| formula | system | theory | remark | result |
|---|---|---|---|---|
| amorphous In-Zn oxide (In:Zn = 1:5) | In atom (bonded to 5 O; 2.94 Å from the defect) at an O vacancy holding two H (charge +2; as one H on metal and a hydroxyl; the missing O was bonded to 1 In and 3 Zn; nearest metals Zn at 1.9 Å, Zn at 2.2 Å, In at 2.3 Å, Zn at 2.8 Å and Zn at 3.1 Å) | HSE06 on r2SCAN geometries | such values missed their lab check, which had only other elements; a learned potential made the glass | nuclear quadrupole interaction constant C_Q(¹¹⁵In) 139 MHz |
| In2O3 with an amorphous structure | In atom (bonded to 5 O; 3.81 Å from the defect) at an O vacancy (charge +2; the missing O was bonded to 3 In; nearest metals In at 2.2 Å, In at 2.4 Å, In at 2.6 Å, In at 3.2 Å and In at 3.6 Å) | LAK on r2SCAN geometries | such values missed their lab check, which had only other elements; a learned potential made the glass; the sign means little, as η is near 1 | nuclear quadrupole interaction constant C_Q(¹¹⁵In) -216 MHz |
| low-density a-InGaZnO4 (ρ = 4.75 g/cm³) | In atom (bonded to 5 O; 3.32 Å from the defect) at interstitial H (charge -1; as H on metal; nearest metals Zn at 1.7 Å, In at 2.2 Å, In at 2.2 Å, Ga at 2.9 Å and In at 3.3 Å) | DFT-r2SCAN | such values missed their lab check, which had only other elements; a learned potential made the glass; usually not the lowest form at this charge; includes a lasting rearrangement of the glass | nuclear quadrupole interaction constant C_Q(¹¹⁵In) -173 MHz; quadrupole asymmetry parameter η 0.61 |
| non-crystalline In–Ga–Zn oxide with [In]:[Ga]:[Zn] = 2:2:1 | In atom (bonded to 5 O; to 6 O without the defect; 3.87 Å from the defect) at interstitial H (charge -1; as H on metal; nearest metals Zn at 1.9 Å, In at 1.9 Å, In at 2.1 Å, In at 3.2 Å and In at 3.3 Å) | HSE06 on r2SCAN geometries | such values missed their lab check, which had only other elements; a learned potential made the glass; usually not the lowest form at this charge | nuclear quadrupole interaction constant C_Q(¹¹⁵In) -300 MHz |
| non-crystalline In-Zn oxide of metal composition In:Zn = 1:1 | In atom (bonded to 6 O at 2.10 to 2.43 Å), no defects, quench #4 | HSE06 on r2SCAN geometries | such values missed their lab check, which had only other elements; a learned potential made the glass | nuclear quadrupole interaction constant C_Q(¹¹⁵In) -185 MHz |
| non-crystalline In–Ga–Zn oxide with [In]:[Ga]:[Zn] = 4:2:3 | In atom (bonded to 5 O at 2.06 to 2.20 Å), no defects, quench #1 | HSE06 on r2SCAN geometries | such values missed their lab check, which had only other elements; a learned potential made the glass | nuclear quadrupole interaction constant C_Q(¹¹⁵In) -218 MHz |
| amorphous In-Ga-Zn oxide (In:Ga:Zn = 4:1:1) | In atom (bonded to 5 O; 3.77 Å from the defect) at an O vacancy holding one H (charge -1; as H on metal; the missing O was bonded to 3 In and 1 Zn; nearest metals Zn at 1.6 Å, In at 2.1 Å, In at 2.2 Å, In at 3.6 Å and In at 3.7 Å) | HSE06 on r2SCAN geometries | such values missed their lab check, which had only other elements; a learned potential made the glass; it may ionize in a larger cell; metals trap two of the electrons, and in HSE06 such forms are almost never as stable as charge +1; includes a lasting rearrangement of the glass | nuclear quadrupole interaction constant C_Q(¹¹⁵In) 182 MHz |
| amorphous In-Ga-Zn oxide (In:Ga:Zn = 5:1:6) | In atom (bonded to 5 O; 3.45 Å from the defect) at an O vacancy holding one H (charge +1; as H on metal; the missing O was bonded to 1 In, 1 Ga and 1 Zn; nearest metals Ga at 1.8 Å, In at 2.0 Å, Zn at 2.8 Å, In at 3.4 Å and Zn at 3.7 Å) | HSE06 on r2SCAN geometries | such values missed their lab check, which had only other elements; a learned potential made the glass | nuclear quadrupole interaction constant C_Q(¹¹⁵In) -221 MHz |
| non-crystalline In–Ga–Zn oxide with [In]:[Ga]:[Zn] = 3:1:2 | In atom (bonded to 4 O and 1 H; to 5 O without the defect; 2.17 Å from the defect) at an O vacancy holding two H (charge +2; as one H on metal and a hydroxyl; the missing O was bonded to 2 In and 1 Ga; nearest metals Ga at 1.8 Å, In at 2.2 Å, In at 2.4 Å, Ga at 3.4 Å and Zn at 3.5 Å) | HSE06 on r2SCAN geometries | such values missed their lab check, which had only other elements; a learned potential made the glass | nuclear quadrupole interaction constant C_Q(¹¹⁵In) 144 MHz |
| amorphous In-Zn oxide (In:Zn = 1:3) | In atom (bonded to 6 O; 3.32 Å from the defect) at an O vacancy (charge 0; the missing O was bonded to 1 In and 3 Zn; nearest metals Zn at 1.7 Å, Zn at 1.8 Å, In at 2.0 Å, Zn at 2.4 Å and In at 3.3 Å) | LAK on r2SCAN geometries | such values missed their lab check, which had only other elements; a learned potential made the glass; the sign means little, as η is near 1 | nuclear quadrupole interaction constant C_Q(¹¹⁵In) 138 MHz |
| non-crystalline In–Ga–Zn oxide with [In]:[Ga]:[Zn] = 10:1:1 | In atom (bonded to 5 O at 2.10 to 2.18 Å) (the highest in coupling of 3 such), no defects, quench #2 | r2SCAN with semicore states | such values missed their lab check, which had only other elements; a learned potential made the glass | nuclear quadrupole interaction constant C_Q(¹¹⁵In) 208 MHz |
| non-crystalline In–Ga–Zn oxide with [In]:[Ga]:[Zn] = 5:1:3 | In atom (bonded to 6 O; 3.24 Å from the defect) at an O vacancy holding one H (charge +1; as H on metal; the missing O was bonded to 3 In and 1 Ga; nearest metals Ga at 1.8 Å, In at 2.2 Å, In at 2.3 Å, In at 2.3 Å and In at 3.4 Å) | HSE06 on r2SCAN geometries | such values missed their lab check, which had only other elements; a learned potential made the glass | nuclear quadrupole interaction constant C_Q(¹¹⁵In) 265 MHz |
| non-crystalline In–Ga–Zn oxide with [In]:[Ga]:[Zn] = 3:1:1 | In atom (with a share of the trapped electrons; neighbours O at 2.15, 2.15 and 2.38 Å; nearest metal In at 3.22 Å; 2.46 Å from the defect) at an O vacancy holding one H (charge -1; as H on metal; the missing O was bonded to 2 In and 1 Ga; nearest metals Ga at 1.9 Å, In at 2.2 Å, In at 2.5 Å, In at 3.5 Å and In at 3.7 Å) | DFT-r2SCAN | such values missed their lab check, which had only other elements; a learned potential made the glass; it may ionize in a larger cell; metals trap two of the electrons, and in HSE06 such forms are almost never as stable as charge +1; the sign means little, as η is near 1 | nuclear quadrupole interaction constant C_Q(¹¹⁵In) -277 MHz; quadrupole asymmetry parameter η 1 |
| non-crystalline In–Ga–Zn oxide with [In]:[Ga]:[Zn] = 2:1:1 | In atom (bonded to 6 O at 2.16 to 2.29 Å), no defects, quench #2 | HSE06 on r2SCAN geometries | such values missed their lab check, which had only other elements; a learned potential made the glass | nuclear quadrupole interaction constant C_Q(¹¹⁵In) 140 MHz |
| amorphous In-Ga oxide (In:Ga = 3:1) | In atom (bonded to 6 O; 3.87 Å from the defect) at interstitial H (charge -1; as H on metal; nearest metals In at 1.8 Å, In at 1.9 Å, Ga at 3.1 Å, In at 3.2 Å and In at 3.4 Å) | DFT-r2SCAN | such values missed their lab check, which had only other elements; a learned potential made the glass; usually not the lowest form at this charge; includes a lasting rearrangement of the glass | nuclear quadrupole interaction constant C_Q(¹¹⁵In) -97 MHz; quadrupole asymmetry parameter η 0.07 |
| non-crystalline In–Ga–Zn oxide with [In]:[Ga]:[Zn] = 1:3:2 | In atom (bonded to 6 O; 2.82 Å from the defect) at an O vacancy holding two H (charge +2; as one H on metal and a hydroxyl; the missing O was bonded to 1 In, 1 Ga and 2 Zn; nearest metals Ga at 1.7 Å, Zn at 2.1 Å, Zn at 2.3 Å, In at 2.8 Å and Ga at 3.5 Å) | HSE06 on r2SCAN geometries | such values missed their lab check, which had only other elements; a learned potential made the glass | nuclear quadrupole interaction constant C_Q(¹¹⁵In) 393 MHz |
| non-crystalline In–Ga–Zn oxide with [In]:[Ga]:[Zn] = 1:1:4 | In atom (bonded to 5 O; to 6 O without the defect; 2.42 Å from the defect) at an O vacancy (charge +2; the missing O was bonded to 2 In and 2 Zn; nearest metals Zn at 2.4 Å, In at 2.4 Å, In at 2.4 Å, Zn at 2.9 Å and Zn at 3.4 Å) | LAK on r2SCAN geometries | such values missed their lab check, which had only other elements; a learned potential made the glass | nuclear quadrupole interaction constant C_Q(¹¹⁵In) 337 MHz |
| non-crystalline In–Ga–Zn oxide with [In]:[Ga]:[Zn] = 2:1:3 | In atom (bonded to 4 O and 1 H; to 5 O without the defect; 1.79 Å from the defect) at an O vacancy holding one H (charge -1; as H on metal; the missing O was bonded to 2 In and 2 Zn; nearest metals Zn at 1.9 Å, In at 1.9 Å, Zn at 2.3 Å, In at 2.6 Å and Zn at 3.7 Å) | HSE06 on r2SCAN geometries | such values missed their lab check, which had only other elements; a learned potential made the glass; it may ionize in a larger cell; metals trap two of the electrons, and in HSE06 such forms are almost never as stable as charge +1 | nuclear quadrupole interaction constant C_Q(¹¹⁵In) -259 MHz |